Computed values

formula; case; method; remark; Bader atomic charge q(Ni) in the electronic ground state [e]; q_Bader(Ni) with the core hole (hole charge included) [e]
bare, unpassivated NiSi(010) (space group No. 62, Pnma setting, b shortest); "surface Ni atom (bonded to 5 Si, and to Cl of the adsorbate; level with the adsorbate-free surface's top heavy atom) beside reacted MoCl5 (split into Cl4Mo (on Ni and Si) and Cl (on Si)), surface coverage 0.89 nm⁻²"; r2SCAN on r2SCAN+rVV10 geometries; "the thin slab distorts; the surface is metastable, as it has a lower form; other products may be lower"; -0.09; 0.20
bare NiAl(110); "surface Ni atom (bonded to 6 Al and 4 Ni, and to Si of the adsorbate; 0.2 Å below the adsorbate-free surface's top heavy atom) beside reacted SiI4 (split into Si (on Al and Ni) and 4 × I (on Al and Ni)), coverage 1.08 per nm²"; r2SCAN on r2SCAN+rVV10 geometries; other products may be lower; -1.98; -1.10